Simulation summary

crystal  case  functional  remark  result
amorphous In-Zn oxide (In:Zn = 2:1)  In atom (bonded to 5 O; 3.57 Å from the defect) at an O vacancy (charge 0; the missing O was bonded to 3 In and 1 Zn; nearest metals In at 1.2 Å, In at 2.2 Å, In at 2.4 Å, Zn at 2.6 Å and In at 3.6 Å)  HSE06 on r²SCAN geometries  such values missed their lab check, which had only other elements; a learned potential made the glass; it may ionize in a larger cell  quadrupole coupling C_Q of ¹¹⁵In -140 MHz
amorphous multicomponent oxide with In, Ga and Zn cations in a mole ratio of 3:1:1  In atom (with a share of the trapped electrons; neighbours O at 2.16, 2.18, 2.31 and 2.57 Å; nearest metal Zn at 2.68 Å; 2.62 Å from the defect) at an O vacancy holding one H (charge -1; as H on metal; the missing O was bonded to 2 In and 2 Zn; nearest metals Zn at 1.8 Å, Zn at 1.9 Å, In at 2.1 Å, In at 2.6 Å and Zn at 3.7 Å)  LAK on r²SCAN geometries  such values missed their lab check, which had only other elements; a learned potential made the glass; it may ionize in a larger cell; metals trap two of the electrons, and in HSE06 such forms are almost never as stable as charge +1  quadrupole coupling C_Q of ¹¹⁵In -292 MHz; field-gradient asymmetry η 0.64
a-In-Zn-O (cation ratio In:Zn = 1:1)  In atom (neighbours O at 2.12, 2.25, 2.26, 2.30 and 2.33 Å; H at 1.79 Å; nearest metal In at 3.15 Å; 1.79 Å from the defect) at interstitial H (charge -1; as H on metal; nearest metals In at 1.8 Å, Zn at 2.6 Å, In at 3.1 Å, Zn at 3.1 Å and Zn at 3.1 Å)  DFT-r2SCAN  such values missed their lab check, which had only other elements; a learned potential made the glass; usually not the lowest form at this charge  quadrupole coupling C_Q of ¹¹⁵In 326 MHz; field-gradient asymmetry η 0.70
a-In-Ga-O (cation ratio In:Ga = 2:1)  In atom (bonded to 6 O at 2.09 to 2.28 Å), defect-free, quenched sample 6  LAK on r²SCAN geometries  such values missed their lab check, which had only other elements; a learned potential made the glass  quadrupole coupling C_Q of ¹¹⁵In -95 MHz
amorphous multicomponent oxide with In, Ga and Zn cations in a mole ratio of 10:1:1  In atom (bonded to 5 O; 3.80 Å from the defect) at an O vacancy holding two H (charge 0; as two H on metals; the missing O was bonded to 2 Ga and 1 Zn; nearest metals Ga at 1.6 Å, Ga at 2.1 Å, Zn at 2.1 Å, Ga at 3.2 Å and In at 3.5 Å)  LAK on r²SCAN geometries  such values missed their lab check, which had only other elements; a learned potential made the glass; includes a lasting rearrangement of the glass  quadrupole coupling C_Q of ¹¹⁵In 272 MHz
a-In-Ga-O (cation ratio In:Ga = 3:1)  In atom (bonded to 6 O at 2.08 to 2.60 Å), defect-free, quenched sample 5  r²SCAN with semicore states  such values missed their lab check, which had only other elements; a learned potential made the glass  quadrupole coupling C_Q of ¹¹⁵In -236 MHz
a-In-Ga-O (cation ratio In:Ga = 1:1)  In atom (bonded to 5 O; 2.95 Å from the defect) at an O vacancy holding two H (charge +2; as one H on metal and a hydroxyl; the missing O was bonded to 2 In and 1 Ga; nearest metals Ga at 1.8 Å, In at 2.3 Å, In at 2.9 Å, In at 3.7 Å and Ga at 3.7 Å)  HSE06 on r²SCAN geometries  such values missed their lab check, which had only other elements; a learned potential made the glass  quadrupole coupling C_Q of ¹¹⁵In 403 MHz
a-In-Zn-O (cation ratio In:Zn = 5:1)  In atom (bonded to 6 O; 2.65 Å from the defect) (the lower in coupling of 2 such) at interstitial H (charge -1; as a hydroxyl; nearest metals Zn at 2.4 Å, In at 2.6 Å, In at 2.6 Å, In at 2.7 Å and In at 2.9 Å)  HSE06 on r²SCAN geometries  such values missed their lab check, which had only other elements; a learned potential made the glass; metals trap two of the electrons, and in HSE06 such forms are almost never as stable as charge +1; includes a lasting rearrangement of the glass  quadrupole coupling C_Q of ¹¹⁵In -220 MHz
a-In-Ga-O (cation ratio In:Ga = 1:2)  In atom (with a share of the trapped electrons; neighbours O at 2.11, 2.13, 2.16 and 2.30 Å; nearest metal In at 2.77 Å; 2.87 Å from the defect) at interstitial H (charge -1; as a hydroxyl; nearest metals Ga at 2.4 Å, Ga at 2.4 Å, Ga at 2.5 Å, Ga at 2.7 Å and In at 2.9 Å)  HSE06 on r²SCAN geometries  such values missed their lab check, which had only other elements; a learned potential made the glass; metals trap two of the electrons, and in HSE06 such forms are almost never as stable as charge +1; includes a lasting rearrangement of the glass; the sign means little, as η is near 1  quadrupole coupling C_Q of ¹¹⁵In -210 MHz; field-gradient asymmetry η 0.89
amorphous multicomponent oxide with In, Ga and Zn cations in a mole ratio of 2:1:2  In atom (bonded to 6 O; 3.17 Å from the defect) at an O vacancy holding two H (charge +2; as one H on metal and a hydroxyl; the missing O was bonded to 2 In and 1 Zn; nearest metals In at 1.8 Å, Zn at 2.5 Å, Zn at 2.7 Å, In at 2.8 Å and Zn at 3.2 Å)  LAK on r²SCAN geometries  such values missed their lab check, which had only other elements; a learned potential made the glass; the structure isn't a minimum in HSE06; includes a lasting rearrangement of the glass  quadrupole coupling C_Q of ¹¹⁵In -259 MHz